First-principles data

[r²SCAN] Fe4CoPd15 (P4/mmm): magnetisation = 0.85 T, spin polarisation at Fermi level = -47 %
[r2SCAN+U+rVV10] NiFe2I6Br2 (P-3): magnetisation = 0.23 T
[r²SCAN] orthorhombic HfNiRhPd intermetallic (Pmmm, orthorhombic): magnetisation = 0.12 T, spin polarisation at Fermi level = -68 %
[r²SCAN] orthorhombic Ti₅NbFe₆ intermetallic (Immm, orthorhombic): magnetisation = 0.25 T, spin polarisation at Fermi level = -3 %
[r²SCAN] Sr2GaTiO6 (Fm-3m): magnetisation = 0.097 T, spin polarisation at Fermi level = -87 %
[r2SCAN+U] trigonal lithium strontium plutonium bromide LiSrPuBr₆ (P3̄1c, trigonal): magnetisation = 0.19 T
[r²SCAN] rhombohedral Ce₂Cu₅Zn₂ intermetallic (R3̄m, rhombohedral): magnetisation = 0.081 T, spin polarisation at Fermi level = 17 %
[r²SCAN] triclinic barium copper zinc fluoride BaCuZn₂F₈ (P1̄, triclinic): magnetisation = 0.067 T
[r2SCAN+rVV10] K3Ce3MgSe8 (R-3m): magnetisation = 0.025 T, spin polarisation at Fermi level = 100 %
[r2SCAN+rVV10] triclinic C₂₈H₃₂MnN₁₀O₈ (P1̄, triclinic): magnetisation = 0.079 T
[r2SCAN+rVV10] HfNbTe4 (C2/m): magnetisation = 0.034 T, spin polarisation at Fermi level = 25 %
[r2SCAN+rVV10] monoclinic cesium protactinium bromide CsPaBr₄ (C2/m, monoclinic): magnetisation = 0.10 T